Computed values

compound	space group	case	theory	remark	result
RhPdCaGe₂	#119	-	HSE06	-	formation energy -0.83 eV/atom
Pb₃ZrLa₄O₄	#107	-	HSE12s+SOC	-	electronic DOS in a window of about ±0.4 eV centered on the Fermi energy 0.247 states/eV per atom
ZnCuTeF	P4/nmm	-	SCAN+rVV10	-	electronic DOS in a window of about ±0.2 eV centered on the Fermi energy 0.286 states/eV per atom
Zn2SeTe	R-3m	-	PET-OMAD-S (machine-learned potential)	-	stiffness matrix element C44 35.73 GPa; isotropic Poisson ratio (VRH) 0.330; longitudinal wave speed c_L in a polycrystal 3.868 km/s; v_t (polycrystal) 1.947 km/s; Debye temperature from elastic constants 237.8 K
Zn2Ga2Sn2Bi5Sb	C2	-	HSE06	-	mean atomic volume 33.4 Å^3/atom
RhMgKCl₆	#149	-	LDA	doubtful	directionally averaged hole effective mass (harmonic mean) 3.927 mₑ
Al₂In₃P₃As₂	#160	-	LDA	-	mean atomic volume 23.9 Å^3/atom
L12-ordered PtFe₃	-	-1.5% equibiaxial strain in (111)	MEAM (force field)	-	energy difference ΔE with respect to the unstrained lattice 6.637 meV per atom; mean biaxial stress (tension positive) -5.831 GPa
Zn₅HgMg₂S₈	#156	-	PBEsol+D3(BJ)	-	directionally averaged hole effective mass (harmonic mean) 0.523 mₑ
Zn₃PtBa	#107	-	PBEsol	-	stiffness matrix element C33 88.73 GPa; stiffness matrix element C44 26.94 GPa; orientationally averaged unscreened plasma frequency 5.058 eV; basal-plane Drude plasma energy ħω_p 5.545 eV; Drude plasma energy ħω_p along the c axis 3.906 eV; directionally averaged resistivity–mean free path product 13.33 10⁻¹⁶ Ω m²
Ga₂ZnLa₃	#123	-	PBEsol	-	mean atomic volume 25.4 Å^3/atom
PSeCl	#156	-	PET-OMat-S+D3(BJ) (machine-learned potential)	-	mean atomic volume 22.2 Å^3/atom